First-principles data

Calculations on Ta3WC3 (No. 160) with HSE06 yield a computed energy band gap of 0.00 eV.
With LDA, we obtain for a sheet of Na2H6PtO6 (No. 147) (1 ML) (remark: doubtful: it includes the strain energy of another functional's geometry) an enthalpy of formation of -1.28 eV per atom.
Calculations on CaScSe2 (No. 129) with r2SCAN+rVV10 yield an enthalpy of formation of -2.05 eV per atom.
Calculations on Ag2AlTeSe4 (No. 1) with GAM yield an electronic DOS in a window of about ±0.4 eV centered on the Fermi energy of 0.370 states/eV per atom.
With HSE06, we obtain for rock-salt hafnium(IV) carbide (No. 225) an electronic DOS in a window of about ±0.4 eV centered on the Fermi energy of 0.099 states/eV per atom.
With r2SCAN, we obtain for Sr2MgAg4Ga3 (No. 115) a length of lattice vector a of 4.484 angstrom and a c-axis lattice parameter of 11.15 angstrom.
With LDA, we obtain for the SrGeOSe2 (100) surface (No. 19) (9.3 Å slab) an E_vac − E_VBM of 5.67 eV.
With r2SCAN, we obtain for the (11-20) surface of CuZnOS (P3m1) (10.0 Å film) a work function of 5.73 eV.
With BEEF-vdW, we obtain for ordered Hf0.8Zr0.2S1.6Te0.4 (No. 12) (remark: doubtful: it includes the strain energy of another functional's geometry) an enthalpy of formation of -1.45 eV per atom.
With PBEsol, we obtain for HfTa2NbN4 (No. 156) (remark: without LO-TO splitting) a highest phonon wavenumber at q = 0 (without LO–TO splitting) of 664 1/cm.
With r2SCAN+D3(BJ), we obtain for a sheet of Hf2ZrS4Se2 (No. 5) (N = 3 layers) an E_vac − E_CBM of 5.17 eV.
Calculations on ordered Mg0.5Hg0.25Zn0.25S (No. 121) with PET-OMat-S+D3(BJ) (machine-learned potential) yield a G_Hill of 19.93 GPa, a Young's modulus E in the Hill approximation of 53.99 GPa, a c11 of 79.01 GPa, a c12 of 55.51 GPa, a c13 of 53.92 GPa and a c33 of 73.68 GPa.
Calculations on the BeAg2SnS4 (100) surface (No. 121) (10.5 Å slab) with HISS yield an E_vac − E_CBM of 4.32 eV.
Calculations on Na2LiRh3S6 (R-3) with r2SCAN yield a mean atomic volume of 17.2 A^3/atom.
With HISS, we obtain for Y3AgZn2 (No. 123) a computed energy band gap of 0.00 eV.
With PBEsol, we obtain for P incorporated on the Ge sublattice in ordered Si0.5Ge0.25Sn0.25 (No. 40) (1/8 substitution) a substitutional energy of 0.25 eV.
Calculations on TaNb2MoW12 (Fmmm) with PBEsol yield a B_0 of 295 GPa.
Calculations on a (10-10) film of Rb2LiCrI6 (about 14 Å thick (on the ordered crystal's own axes)) with PBEsol yield an E_vac − E_CBM of 3.99 eV.
Calculations on TaW6 (No. 148) with PBEsol yield an electronic DOS in a window of about ±0.2 eV centered on the Fermi energy of 0.377 states/eV per atom, a G_Hill of 145.8 GPa, a Young's modulus E in the Hill approximation of 377.7 GPa, a c11 of 498.4 GPa, a c12 of 208.1 GPa and a c13 of 218.3 GPa.
Calculations on LiNbO3-type ZnSnO3 (R3c) with PBEsol+D3(BJ) yield a computed energy band gap of 1.24 eV. Experiment gives it a band gap of 3.4 eV.
Calculations on the ZrNb4Mn5 (101) surface (No. 123) (9.0 Å slab) with HSE06 yield a work function of 3.78 eV.
Calculations on the Fe3Si4 (010) surface (No. 12) (9.0 Å slab) with HSE06 yield a computed energy band gap of 0.00 eV.
With PBEsol, we obtain for Sn substituting for Fe in Co2FeSi (Fm-3m) (12.5% Sn) an electronic DOS in a window of about ±0.4 eV centered on the Fermi energy of 1.034 states/eV per atom, a spin polarisation near the Fermi level of -63.93 %, a M_tot per cell of 38.66 μB and a largest atomic spin magnetic moment of 2.778 μB.
Calculations on O incorporated on the N sublattice (next to 3 Nb and 3 Ta) in Ta2Nb3CN4 (No. 187) (1/16 substitution) with PBEsol yield a substitutional energy of -1.46 eV.